monoclinic (P21/c) HfO2 (clamped to the polar phase's (001) plane at +3% biaxial strain, in its own lowest orientation) was studied in r2SCAN+rVV10, where its CN_eff(Hf) equals 6.7, its mean bond length at Hf sites equals 2.131 Å, its CN_eff(O) equals 3.4 and its mean bond length at O sites equals 2.133 Å.
the noncentrosymmetric orthorhombic Pca2₁ polymorph of Hf0.5Zr0.5O2 (stress-free, Hf16Zr16O64 SQS supercell, one configuration) was studied in r2SCAN+rVV10, where its CN_eff(Hf) equals 6.8, its mean bond length at Hf sites equals 2.133 Å, its CN_eff(Zr) equals 6.8, its mean bond length at Zr sites equals 2.145 Å, its CN_eff(O) equals 3.4 and its mean bond length at O sites equals 2.138 Å.